Relaxed structures from a DFT study of interstitial Na at the Si core of the basal 90° Shockley partial in SiC (P63mc)

They can include metastable forms and reference structures, such as a clean host or a free molecule. Learned potentials proposed many of the starting structures, and made any amorphous part.

The defect in the dipole's cell (C448NaSi448, charge +2, net moment 1 μB), relaxed in r2SCAN:
897
Lattice="19.5304 -20.1947 -1.4829 17.7455 20.1947 1.5496 0 0 12.3107" pbc="T T T"
C 7.012 -2.981 -0.081
Si 5.336 -2.254 -0.097
C 19.123 -17.961 -0.014
Si 20.921 -17.34 -0.02
C 15.727 -15.372 0.006
C 20.995 -15.447 0
Si 17.494 -14.768 0.007
Si 22.787 -14.827 0.003
C 17.513 -12.886 0.022
C 22.818 -12.922 0.026
Si 15.745 -12.261 0.022
Si 21.047 -12.284 0.026
Si 26.39 -12.321 0.047
C 10.427 -10.415 0.025
C 15.737 -10.387 0.036
C 21.05 -10.391 0.041
Si 13.962 -9.771 0.036
Si 19.271 -9.756 0.042
Si 24.613 -9.76 0.048
C 8.646 -7.953 0.006
Si 10.417 -7.355 0.038
Si 6.934 -4.853 -0.03
Si 28.136 -4.636 0.022
C 33.779 -2.822 0.026
C 28.062 -2.69 -0.039
Si 32.058 -2.206 0.032
C 26.396 -10.402 0.052
C 13.937 -7.896 0.052
C 19.243 -7.861 0.058
C 24.601 -7.844 0.059
C 29.968 -7.824 0.056
Si 15.691 -7.254 0.06
Si 21.013 -7.234 0.061
Si 26.38 -7.204 0.06
C 10.409 -5.508 0.062
C 15.639 -5.372 0.082
C 20.957 -5.341 0.076
C 26.35 -5.284 0.065
C 31.798 -5.288 0.057
Si 12.135 -4.817 0.084
Si 17.384 -4.726 0.083
Si 22.721 -4.702 0.078
C 12.082 -2.933 0.13
C 17.272 -2.833 0.102
C 22.607 -2.803 0.095
Si 15.475 -2.217 0.117
Si 20.777 -2.189 0.097
Si 26.131 -2.11 0.062
C 15.254 -0.332 0.143
C 20.575 -0.304 0.11
Si 18.762 0.324 0.111
Si 23.973 0.363 0.128
Si 10.319 -2.407 0.157
C 25.715 -0.254 0.159
Si 13.425 0.28 0.194
Na 30.189 -0.899 0.329
C 9.897 -0.574 0.454
C 8.31 -0.559 1.105
Si 7.89 -2.392 1.445
C 2.936 -0.318 1.426
C 28.349 -0.231 1.419
Si 4.767 0.293 1.374
C 4.945 2.183 1.438
Si 6.785 2.766 1.443
Si 18.282 -17.316 1.533
C 23.664 -15.471 1.539
C 18.347 -15.427 1.543
Si 20.128 -14.804 1.544
Si 14.857 -14.743 1.547
Si 7.765 -7.35 1.539
C 7.778 -5.496 1.523
C 4.439 -2.877 1.454
Si 2.719 -2.213 1.462
C 34.91 -0.282 1.531
Si 36.713 0.342 1.526
C 31.682 2.426 1.546
Si 28.179 3.006 1.532
Si 33.441 2.96 1.545
C 6.825 4.675 1.498
C 28.184 4.853 1.547
Si 10.428 10.433 1.547
C 15.798 12.312 1.538
C 21.099 12.282 1.537
Si 17.585 12.931 1.534
Si 22.871 12.886 1.537
Si 12.235 12.982 1.544
C 17.643 14.827 1.516
C 22.908 14.762 1.515
Si 14.107 15.469 1.524
Si 19.438 15.452 1.509
C 19.558 17.35 1.48
Si 17.82 17.998 1.488
C 14.864 -12.873 1.561
C 20.158 -12.908 1.562
C 25.49 -12.948 1.58
Si 13.095 -12.26 1.559
Si 18.393 -12.27 1.565
Si 23.715 -12.3 1.571
C 13.087 -10.4 1.571
C 18.389 -10.386 1.58
C 23.721 -10.396 1.584
Si 11.311 -9.802 1.567
Si 16.613 -9.757 1.58
Si 21.938 -9.759 1.584
Si 27.287 -9.759 1.594
C 11.299 -7.943 1.577
C 16.583 -7.871 1.596
C 21.918 -7.855 1.598
C 27.286 -7.828 1.598
Si 13.05 -7.294 1.593
Si 18.345 -7.241 1.6
Si 23.693 -7.223 1.6
Si 29.069 -7.184 1.593
C 13.015 -5.422 1.618
C 18.287 -5.354 1.618
C 23.648 -5.32 1.614
C 29.061 -5.237 1.586
Si 9.54 -4.917 1.603
Si 14.746 -4.749 1.625
Si 20.042 -4.716 1.619
Si 25.422 -4.672 1.617
Si 30.882 -4.624 1.592
C 19.926 -2.822 1.635
C 25.328 -2.759 1.643
C 30.92 -2.676 1.584
Si 18.116 -2.201 1.641
Si 23.459 -2.167 1.642
Si 34.698 -2.177 1.566
Si 28.731 -2.143 1.617
C 10.512 2.085 1.649
C 15.938 2.203 1.642
C 21.248 2.227 1.626
C 26.473 2.299 1.59
Si 12.305 2.769 1.645
Si 17.698 2.839 1.628
Si 22.981 2.876 1.619
C 12.239 4.673 1.602
C 17.616 4.727 1.602
C 22.924 4.756 1.595
Si 8.631 5.284 1.563
Si 14.021 5.332 1.599
Si 19.378 5.366 1.595
Si 24.664 5.428 1.586
Si 29.951 5.464 1.554
C 8.638 7.218 1.556
C 13.993 7.241 1.577
C 19.34 7.257 1.576
C 24.645 7.294 1.573
C 29.954 7.326 1.567
Si 12.205 7.863 1.57
Si 17.558 7.88 1.574
Si 22.869 7.893 1.572
Si 28.18 7.927 1.566
C 12.205 9.78 1.554
C 17.55 9.772 1.558
C 22.857 9.763 1.56
Si 15.776 10.408 1.554
Si 21.088 10.396 1.555
Si 26.395 10.381 1.564
C 9.557 -3.088 1.667
C 14.648 -2.858 1.654
Si 12.864 -2.259 1.678
C 17.919 -0.316 1.654
C 23.211 -0.286 1.684
Si 16.102 0.311 1.672
Si 21.406 0.337 1.659
Si 26.601 0.406 1.663
Si 31.592 0.601 1.702
C 12.576 -0.376 1.76
Si 10.705 0.186 1.892
Si 29.414 0.584 2.712
Si 7.496 0.206 2.752
C 5.623 -0.361 2.885
Si 6.934 -4.853 3.048
C 7.012 -2.981 2.997
Si 5.336 -2.254 2.981
Si 2.088 0.324 2.977
C 7.69 2.104 2.972
C 2.253 2.215 2.997
C 29.063 2.388 3.031
Si 4.068 2.826 2.986
Si 5.937 5.33 3.039
Si 22.072 15.421 3.046
C 16.908 17.364 3.036
C 19.124 -17.964 3.071
Si 20.921 -17.341 3.061
C 15.703 -15.411 3.081
C 20.995 -15.448 3.08
Si 17.48 -14.788 3.084
Si 22.787 -14.827 3.083
C 17.505 -12.899 3.099
C 22.818 -12.923 3.105
Si 15.744 -12.262 3.103
Si 21.047 -12.285 3.105
Si 26.39 -12.321 3.126
C 10.427 -10.414 3.102
C 15.736 -10.388 3.116
C 21.05 -10.391 3.12
C 26.396 -10.402 3.13
Si 13.962 -9.772 3.114
Si 19.271 -9.757 3.122
Si 24.613 -9.76 3.126
C 8.646 -7.952 3.083
C 13.937 -7.897 3.13
C 19.243 -7.862 3.137
C 24.601 -7.845 3.137
C 29.968 -7.827 3.132
Si 10.417 -7.355 3.116
Si 15.691 -7.255 3.138
Si 21.013 -7.235 3.14
Si 26.38 -7.206 3.14
C 10.409 -5.508 3.14
C 31.799 -5.301 3.112
C 33.735 -2.806 3.09
Si 31.971 -2.125 3.098
C 32.389 -0.248 3.121
Si 34.135 0.365 3.096
C 34.248 2.26 3.082
Si 9.548 2.691 3.141
Si 25.595 2.935 3.128
Si 30.811 3.022 3.083
C 9.531 4.626 3.119
C 14.936 4.712 3.143
C 20.277 4.736 3.137
C 25.561 4.803 3.111
C 30.829 4.864 3.098
Si 11.323 5.296 3.132
Si 16.709 5.355 3.137
Si 22.029 5.381 3.129
Si 27.306 5.463 3.09
C 11.312 7.221 3.111
C 16.672 7.254 3.116
C 21.997 7.264 3.113
C 27.298 7.321 3.101
Si 9.532 7.861 3.096
Si 14.884 7.874 3.113
Si 20.219 7.884 3.112
Si 25.521 7.912 3.107
C 9.535 9.786 3.085
C 14.881 9.776 3.096
C 20.207 9.766 3.097
C 25.511 9.77 3.103
Si 13.104 10.417 3.091
Si 18.438 10.404 3.093
Si 23.737 10.385 3.096
C 13.123 12.335 3.078
C 18.457 12.3 3.076
C 23.738 12.257 3.08
Si 14.921 12.941 3.076
Si 20.235 12.917 3.072
C 14.976 14.841 3.063
C 20.289 14.807 3.052
Si 16.784 15.464 3.055
C 15.638 -5.373 3.159
C 20.956 -5.343 3.155
C 26.351 -5.29 3.153
Si 12.135 -4.817 3.161
Si 17.384 -4.726 3.161
Si 22.72 -4.704 3.158
Si 28.138 -4.651 3.151
C 12.081 -2.933 3.207
C 17.271 -2.834 3.18
C 22.605 -2.807 3.179
C 28.049 -2.715 3.2
Si 10.318 -2.407 3.234
Si 15.475 -2.217 3.194
Si 20.777 -2.192 3.177
Si 26.173 -2.116 3.213
C 15.253 -0.332 3.221
C 20.571 -0.308 3.192
Si 18.762 0.324 3.191
Si 24.078 0.371 3.211
C 13.246 2.172 3.196
C 18.605 2.215 3.17
C 23.884 2.252 3.155
Si 15.018 2.819 3.177
Si 20.353 2.852 3.16
C 25.944 -0.23 3.277
Si 13.425 0.28 3.271
C 9.896 -0.574 3.532
C 8.31 -0.559 4.183
C 29.72 -0.223 4.388
C 4.44 -2.877 4.533
Si 7.89 -2.392 4.522
Si 2.72 -2.214 4.541
C 2.938 -0.318 4.507
Si 4.767 0.292 4.453
C 4.946 2.183 4.517
Si 6.785 2.766 4.521
Si 18.264 -17.324 4.609
C 23.664 -15.472 4.617
C 18.336 -15.436 4.621
Si 14.843 -14.764 4.621
Si 20.121 -14.808 4.621
C 14.86 -12.886 4.636
C 20.154 -12.911 4.64
Si 13.095 -12.261 4.638
Si 18.388 -12.277 4.642
Si 23.715 -12.3 4.649
Si 11.312 -9.802 4.644
Si 7.765 -7.35 4.616
C 7.778 -5.496 4.601
C 31.001 -2.766 4.639
Si 34.68 -2.181 4.633
Si 29.218 -2.076 4.598
C 34.926 -0.286 4.639
Si 36.72 0.339 4.621
Si 31.498 0.393 4.597
C 31.614 2.29 4.606
Si 33.393 2.901 4.618
Si 28.194 3.012 4.586
C 6.825 4.675 4.576
C 28.193 4.859 4.614
Si 8.631 5.284 4.641
Si 24.67 5.419 4.649
Si 29.955 5.474 4.634
C 8.638 7.217 4.634
C 24.648 7.289 4.644
C 29.955 7.332 4.648
Si 12.205 7.863 4.648
Si 22.871 7.891 4.648
Si 28.18 7.928 4.642
C 12.206 9.78 4.631
C 17.55 9.772 4.635
C 22.858 9.762 4.637
Si 10.429 10.432 4.623
Si 15.776 10.407 4.632
Si 21.089 10.395 4.632
Si 26.396 10.382 4.641
C 15.799 12.311 4.616
C 21.099 12.282 4.615
Si 17.585 12.93 4.612
Si 22.871 12.886 4.615
Si 12.236 12.978 4.61
C 17.645 14.825 4.595
C 22.908 14.762 4.593
Si 14.097 15.488 4.594
Si 19.439 15.451 4.588
C 19.56 17.349 4.56
Si 17.824 17.998 4.57
C 18.019 19.895 4.55
C 25.49 -12.948 4.658
C 13.088 -10.401 4.65
C 18.387 -10.391 4.657
C 23.722 -10.395 4.663
Si 16.613 -9.759 4.659
Si 21.939 -9.759 4.662
Si 27.288 -9.759 4.672
C 11.299 -7.944 4.655
C 16.583 -7.872 4.675
C 21.919 -7.855 4.676
C 27.29 -7.829 4.676
Si 13.05 -7.294 4.671
Si 18.345 -7.241 4.678
Si 23.694 -7.223 4.679
Si 29.077 -7.194 4.675
C 13.014 -5.422 4.696
C 18.286 -5.355 4.696
C 23.648 -5.321 4.693
C 29.089 -5.262 4.669
Si 9.54 -4.917 4.681
Si 14.746 -4.75 4.703
Si 20.041 -4.717 4.697
Si 25.42 -4.669 4.699
Si 30.923 -4.671 4.658
C 9.557 -3.088 4.745
C 14.647 -2.858 4.731
C 19.923 -2.824 4.713
C 25.312 -2.762 4.734
Si 18.114 -2.202 4.719
Si 23.462 -2.171 4.722
C 17.916 -0.316 4.73
C 23.246 -0.286 4.738
Si 16.101 0.31 4.75
Si 21.421 0.338 4.722
C 10.512 2.085 4.726
C 15.938 2.203 4.719
C 21.257 2.227 4.699
C 26.457 2.376 4.677
Si 12.305 2.769 4.723
Si 17.698 2.839 4.704
Si 22.991 2.876 4.688
C 12.239 4.673 4.68
C 17.615 4.727 4.679
C 22.927 4.755 4.667
Si 14.021 5.332 4.677
Si 19.377 5.366 4.672
C 13.993 7.241 4.655
C 19.34 7.258 4.653
Si 17.558 7.88 4.652
Si 12.863 -2.259 4.755
C 12.576 -0.376 4.837
Si 26.664 0.536 4.872
Si 10.705 0.186 4.97
Si 7.497 0.206 5.83
Si 28.852 0.55 5.834
C 5.624 -0.361 5.963
C 19.111 -17.967 6.145
Si 20.914 -17.343 6.137
Si 6.934 -4.853 6.126
C 7.013 -2.981 6.075
Si 5.337 -2.254 6.059
Si 2.09 0.322 6.059
C 7.69 2.104 6.05
C 2.253 2.214 6.077
C 29.029 2.385 6.112
Si 4.068 2.826 6.065
Si 30.784 2.96 6.14
Si 5.937 5.329 6.117
C 14.971 14.845 6.136
C 20.289 14.806 6.13
Si 22.072 15.421 6.124
Si 16.781 15.465 6.13
C 16.899 17.364 6.111
C 20.99 -15.45 6.156
C 15.692 -15.418 6.159
Si 17.472 -14.794 6.162
Si 22.784 -14.828 6.159
C 17.501 -12.904 6.177
C 22.816 -12.924 6.182
Si 15.74 -12.268 6.178
Si 21.045 -12.287 6.182
Si 26.391 -12.321 6.203
C 10.428 -10.416 6.179
C 15.735 -10.393 6.193
C 21.05 -10.392 6.197
C 26.397 -10.402 6.208
Si 13.962 -9.773 6.192
Si 19.27 -9.759 6.199
Si 24.616 -9.756 6.204
C 8.645 -7.954 6.161
C 13.937 -7.897 6.208
C 19.243 -7.863 6.214
C 24.609 -7.837 6.215
C 29.972 -7.835 6.212
Si 10.417 -7.355 6.194
Si 15.691 -7.255 6.216
Si 21.013 -7.235 6.217
Si 26.391 -7.194 6.216
C 10.409 -5.508 6.218
C 15.637 -5.373 6.237
C 20.956 -5.342 6.233
C 26.373 -5.265 6.225
C 31.808 -5.316 6.2
Si 12.135 -4.817 6.239
Si 17.382 -4.727 6.238
Si 22.72 -4.703 6.235
Si 28.17 -4.6 6.193
C 33.732 -2.807 6.174
C 28.164 -2.61 6.159
Si 31.967 -2.157 6.172
C 32.246 -0.263 6.154
Si 34.064 0.36 6.16
C 18.606 2.216 6.244
C 34.217 2.247 6.16
C 23.877 2.257 6.234
Si 9.549 2.691 6.218
Si 20.354 2.852 6.233
Si 25.578 2.97 6.203
C 9.531 4.626 6.197
C 14.937 4.711 6.221
C 20.278 4.736 6.212
C 25.554 4.823 6.194
C 30.82 4.824 6.165
Si 11.323 5.295 6.21
Si 16.709 5.355 6.214
Si 22.03 5.382 6.203
Si 27.308 5.463 6.161
C 11.312 7.22 6.189
C 16.672 7.254 6.194
C 21.998 7.265 6.189
C 27.299 7.32 6.177
Si 9.532 7.86 6.174
Si 14.885 7.873 6.191
Si 20.219 7.884 6.189
Si 25.521 7.911 6.181
C 9.536 9.785 6.163
C 14.881 9.775 6.173
C 20.208 9.767 6.174
C 25.511 9.769 6.179
Si 13.104 10.417 6.167
Si 18.438 10.404 6.171
Si 23.737 10.385 6.174
C 13.122 12.336 6.152
C 18.457 12.3 6.154
C 23.738 12.256 6.158
Si 14.918 12.945 6.151
Si 20.235 12.917 6.15
C 12.081 -2.933 6.285
C 17.269 -2.835 6.257
C 22.602 -2.805 6.254
Si 10.319 -2.407 6.312
Si 15.473 -2.217 6.271
Si 20.775 -2.192 6.252
Si 26.214 -2.1 6.255
C 15.251 -0.332 6.298
C 20.58 -0.306 6.258
Si 13.424 0.28 6.349
Si 18.764 0.324 6.262
Si 24.037 0.373 6.29
C 13.246 2.172 6.273
Si 15.018 2.819 6.254
C 25.857 -0.228 6.367
C 9.897 -0.574 6.609
C 8.311 -0.56 7.26
C 29.53 -0.196 7.489
Si 4.768 0.292 7.532
C 4.439 -2.877 7.61
Si 7.891 -2.392 7.6
Si 2.719 -2.214 7.618
C 2.939 -0.319 7.587
Si 31.405 0.414 7.646
C 4.946 2.182 7.595
Si 6.786 2.766 7.599
C 19.557 17.348 7.637
Si 17.818 17.997 7.646
C 18.025 19.893 7.637
Si 18.257 -17.325 7.684
C 23.663 -15.473 7.693
C 18.333 -15.437 7.698
Si 14.84 -14.767 7.7
Si 20.119 -14.809 7.698
C 14.857 -12.89 7.715
C 20.153 -12.912 7.717
C 25.49 -12.949 7.735
Si 13.093 -12.264 7.714
Si 18.386 -12.278 7.718
Si 23.715 -12.299 7.725
C 13.087 -10.403 7.727
C 18.387 -10.391 7.733
C 23.723 -10.393 7.739
Si 11.311 -9.804 7.722
Si 16.612 -9.76 7.735
Si 21.94 -9.758 7.738
Si 27.289 -9.758 7.749
C 11.299 -7.945 7.733
Si 7.765 -7.351 7.694
Si 13.049 -7.294 7.748
Si 29.076 -7.189 7.745
C 7.778 -5.496 7.678
C 29.085 -5.246 7.734
Si 30.916 -4.667 7.734
C 30.982 -2.752 7.716
Si 34.672 -2.183 7.708
Si 29.183 -2.079 7.663
C 34.883 -0.288 7.699
Si 36.698 0.338 7.689
C 31.583 2.287 7.686
Si 33.373 2.895 7.695
Si 28.179 3.016 7.665
C 6.825 4.675 7.654
C 22.923 4.76 7.744
C 28.185 4.857 7.695
Si 8.631 5.284 7.718
Si 19.378 5.367 7.748
Si 24.661 5.437 7.727
Si 29.953 5.459 7.704
C 8.638 7.217 7.712
C 13.993 7.241 7.732
C 19.341 7.258 7.731
C 24.644 7.3 7.722
C 29.955 7.321 7.722
Si 12.206 7.862 7.725
Si 17.558 7.881 7.729
Si 22.868 7.896 7.725
Si 28.181 7.926 7.718
C 12.207 9.779 7.709
C 17.55 9.772 7.713
C 22.856 9.765 7.714
Si 10.43 10.428 7.702
Si 15.776 10.408 7.709
Si 21.088 10.397 7.71
Si 26.395 10.38 7.719
C 15.797 12.313 7.693
C 21.099 12.282 7.693
Si 17.584 12.931 7.69
Si 22.871 12.886 7.692
Si 12.24 12.969 7.693
C 17.642 14.826 7.672
C 22.908 14.762 7.671
Si 14.099 15.484 7.674
Si 19.437 15.451 7.665
C 16.583 -7.873 7.751
C 21.921 -7.853 7.753
C 27.291 -7.827 7.753
Si 18.344 -7.242 7.755
Si 23.697 -7.22 7.755
C 13.014 -5.423 7.774
C 18.285 -5.355 7.773
C 23.653 -5.316 7.768
Si 9.54 -4.917 7.758
Si 14.746 -4.75 7.78
Si 20.039 -4.717 7.774
Si 25.43 -4.664 7.768
C 9.557 -3.088 7.823
C 14.647 -2.858 7.81
C 19.919 -2.823 7.788
C 25.338 -2.756 7.787
Si 12.863 -2.259 7.833
Si 18.112 -2.201 7.795
Si 23.465 -2.169 7.789
C 17.915 -0.316 7.804
C 23.216 -0.285 7.816
Si 16.1 0.311 7.825
Si 21.403 0.339 7.8
C 10.513 2.085 7.804
C 15.938 2.203 7.796
C 21.249 2.229 7.775
C 26.44 2.381 7.758
Si 12.305 2.769 7.8
Si 17.698 2.839 7.781
Si 22.979 2.883 7.764
C 12.239 4.673 7.758
C 17.616 4.727 7.756
Si 14.022 5.332 7.755
C 12.576 -0.376 7.915
Si 26.539 0.553 7.917
Si 10.705 0.186 8.048
Si 7.498 0.206 8.908
C 5.625 -0.361 9.041
Si 28.877 0.565 9.042
Si 5.337 -2.254 9.136
Si 2.083 0.322 9.133
C 7.691 2.104 9.128
Si 4.066 2.825 9.141
C 19.113 -17.965 9.218
Si 20.916 -17.342 9.211
C 15.694 -15.414 9.238
C 20.992 -15.45 9.232
Si 17.474 -14.79 9.24
Si 22.785 -14.828 9.235
C 8.646 -7.954 9.239
Si 6.935 -4.854 9.203
C 7.013 -2.981 9.152
C 28.139 -2.635 9.217
Si 31.955 -2.149 9.246
C 32.203 -0.254 9.203
Si 34.036 0.362 9.223
C 2.25 2.213 9.152
C 34.207 2.246 9.234
C 28.999 2.39 9.211
Si 30.775 2.962 9.228
C 30.811 4.821 9.245
Si 5.936 5.329 9.194
Si 27.301 5.473 9.24
C 9.536 9.784 9.241
Si 13.105 10.415 9.247
Si 18.437 10.404 9.249
C 13.124 12.331 9.235
C 18.456 12.3 9.231
C 23.738 12.257 9.236
Si 14.919 12.945 9.23
Si 20.234 12.917 9.228
C 14.972 14.846 9.217
C 20.288 14.807 9.208
Si 22.072 15.421 9.202
Si 16.779 15.466 9.209
C 16.893 17.366 9.189
C 17.502 -12.901 9.256
C 22.817 -12.923 9.259
Si 15.74 -12.267 9.256
Si 21.046 -12.286 9.258
Si 26.39 -12.321 9.28
C 10.427 -10.416 9.258
C 15.735 -10.392 9.27
C 21.05 -10.391 9.273
C 26.397 -10.402 9.285
Si 13.961 -9.773 9.269
Si 19.271 -9.757 9.274
Si 24.615 -9.757 9.281
C 13.937 -7.897 9.285
C 19.243 -7.862 9.29
C 24.607 -7.838 9.292
C 29.97 -7.831 9.286
Si 10.417 -7.355 9.271
Si 15.691 -7.255 9.293
Si 21.013 -7.235 9.293
Si 26.389 -7.198 9.293
C 10.409 -5.508 9.295
C 15.638 -5.373 9.315
C 20.955 -5.342 9.308
C 26.369 -5.272 9.299
C 31.804 -5.31 9.278
Si 12.135 -4.817 9.316
Si 17.383 -4.726 9.316
Si 22.719 -4.703 9.309
Si 28.162 -4.617 9.264
C 17.27 -2.833 9.335
C 22.597 -2.807 9.32
C 33.724 -2.802 9.255
Si 15.474 -2.217 9.35
Si 20.771 -2.19 9.325
Si 26.201 -2.112 9.323
C 20.562 -0.305 9.333
Si 18.756 0.324 9.339
C 18.604 2.216 9.322
C 23.86 2.263 9.307
Si 9.549 2.691 9.296
Si 15.019 2.819 9.332
Si 20.351 2.854 9.312
Si 25.551 2.994 9.293
C 9.532 4.626 9.275
C 14.937 4.711 9.299
C 20.277 4.738 9.29
C 25.546 4.84 9.265
Si 11.323 5.295 9.288
Si 16.71 5.354 9.292
Si 22.029 5.384 9.283
C 11.313 7.221 9.267
C 16.672 7.253 9.271
C 21.998 7.266 9.267
C 27.297 7.326 9.254
Si 9.532 7.86 9.252
Si 14.885 7.873 9.268
Si 20.219 7.884 9.267
Si 25.519 7.913 9.261
C 14.882 9.774 9.251
C 20.207 9.767 9.252
C 25.51 9.77 9.259
Si 23.736 10.385 9.252
C 12.082 -2.933 9.363
Si 10.319 -2.407 9.39
C 15.254 -0.332 9.376
C 25.856 -0.232 9.429
Si 13.425 0.28 9.426
Si 24.005 0.381 9.358
C 13.247 2.172 9.351
C 9.897 -0.574 9.687
C 8.311 -0.56 10.338
C 29.554 -0.202 10.623
Si 4.768 0.292 10.607
C 4.439 -2.877 10.687
Si 7.891 -2.392 10.678
Si 2.719 -2.214 10.695
Si 29.143 -2.123 10.704
C 2.938 -0.318 10.66
Si 31.423 0.429 10.729
C 4.946 2.183 10.671
Si 6.785 2.766 10.676
C 6.825 4.675 10.731
C 22.908 14.762 10.749
Si 19.437 15.452 10.742
C 19.556 17.35 10.714
Si 17.818 17.997 10.72
C 18.009 19.894 10.707
Si 18.274 -17.318 10.76
C 23.664 -15.472 10.77
C 18.343 -15.429 10.775
Si 14.845 -14.758 10.78
Si 20.125 -14.805 10.774
C 14.858 -12.883 10.793
C 20.157 -12.909 10.793
C 25.49 -12.948 10.812
Si 13.093 -12.261 10.792
Si 18.392 -12.271 10.794
Si 23.715 -12.3 10.802
C 13.087 -10.401 10.805
C 18.389 -10.387 10.809
C 23.722 -10.394 10.815
Si 11.311 -9.803 10.8
Si 16.613 -9.757 10.811
Si 21.938 -9.759 10.816
Si 27.288 -9.759 10.827
C 11.299 -7.944 10.81
C 16.583 -7.871 10.828
C 21.918 -7.855 10.83
C 27.289 -7.828 10.831
Si 7.765 -7.35 10.772
Si 13.05 -7.294 10.826
Si 18.345 -7.241 10.832
Si 23.693 -7.224 10.832
Si 29.075 -7.191 10.822
C 7.778 -5.496 10.756
C 23.645 -5.323 10.844
C 29.083 -5.252 10.808
Si 9.54 -4.917 10.836
Si 25.417 -4.675 10.839
Si 30.915 -4.666 10.816
C 25.302 -2.772 10.839
C 30.986 -2.745 10.809
Si 34.683 -2.178 10.777
C 34.862 -0.282 10.772
Si 36.69 0.341 10.763
C 31.591 2.293 10.766
C 26.396 2.426 10.826
Si 33.381 2.901 10.776
Si 28.147 3.047 10.759
C 12.239 4.673 10.836
C 17.616 4.727 10.834
C 22.923 4.759 10.825
C 28.179 4.877 10.776
Si 8.631 5.284 10.796
Si 14.022 5.332 10.832
Si 19.378 5.366 10.828
Si 24.664 5.429 10.818
Si 29.951 5.465 10.787
C 8.638 7.217 10.79
C 13.993 7.241 10.81
C 19.341 7.258 10.809
C 24.646 7.295 10.805
C 29.955 7.325 10.8
Si 12.206 7.863 10.804
Si 17.558 7.88 10.807
Si 22.869 7.893 10.805
Si 28.179 7.925 10.798
C 12.207 9.78 10.788
C 17.55 9.772 10.791
C 22.857 9.763 10.793
Si 10.429 10.43 10.778
Si 15.776 10.407 10.787
Si 21.088 10.396 10.788
Si 26.395 10.381 10.797
C 15.797 12.312 10.771
C 21.099 12.282 10.77
Si 17.584 12.931 10.767
Si 22.871 12.886 10.77
Si 12.238 12.972 10.77
C 17.642 14.827 10.75
Si 14.095 15.486 10.753
C 13.014 -5.422 10.851
C 18.287 -5.354 10.851
Si 14.746 -4.749 10.858
Si 20.042 -4.716 10.851
C 9.557 -3.088 10.9
C 14.648 -2.857 10.887
C 19.925 -2.821 10.867
Si 12.864 -2.259 10.911
Si 18.115 -2.2 10.874
Si 23.447 -2.169 10.857
C 17.917 -0.315 10.885
C 23.188 -0.285 10.881
Si 16.101 0.311 10.905
Si 21.39 0.34 10.87
C 10.513 2.085 10.882
C 15.938 2.203 10.875
C 21.245 2.229 10.854
Si 12.305 2.769 10.878
Si 17.698 2.839 10.86
Si 22.977 2.882 10.852
C 12.577 -0.376 10.993
Si 26.475 0.579 11
Si 10.706 0.186 11.125
Si 7.497 0.206 11.985
Si 28.523 0.641 11.974
C 5.623 -0.361 12.118
Si 2.086 0.323 12.206
C 7.69 2.104 12.205
C 2.251 2.214 12.228
Si 4.067 2.826 12.218
C 32.224 -0.218 12.344
Si 34.055 0.381 12.321
C 34.23 2.264 12.312
C 29.01 2.391 12.281
Si 30.784 2.962 12.309
C 30.814 4.825 12.322
Si 5.937 5.329 12.271
Si 27.3 5.467 12.332
C 11.312 7.221 12.344
C 16.672 7.254 12.349
C 21.998 7.265 12.347
C 27.297 7.323 12.336
Si 9.532 7.861 12.329
Si 14.884 7.874 12.346
Si 20.219 7.884 12.345
Si 25.52 7.912 12.343
C 9.536 9.787 12.318
C 14.88 9.776 12.329
C 20.207 9.766 12.33
C 25.51 9.77 12.337
Si 13.103 10.418 12.326
Si 18.438 10.404 12.326
Si 23.737 10.385 12.33
C 13.12 12.339 12.315
C 18.456 12.3 12.309
C 23.738 12.257 12.314
Si 14.919 12.943 12.307
Si 20.235 12.918 12.305
C 14.971 14.843 12.292
C 20.289 14.807 12.285
Si 22.072 15.421 12.279
Si 16.781 15.466 12.286
C 16.898 17.368 12.264
C 13.246 2.172 12.429
C 18.604 2.216 12.402
C 23.857 2.256 12.394
Si 9.549 2.691 12.374
Si 15.019 2.819 12.41
Si 20.352 2.852 12.394
Si 25.563 2.963 12.389
C 9.531 4.626 12.352
C 14.937 4.711 12.376
C 20.277 4.736 12.37
C 25.549 4.821 12.363
Si 11.323 5.296 12.365
Si 16.709 5.355 12.37
Si 22.029 5.382 12.364
C 18.016 19.895 13.776
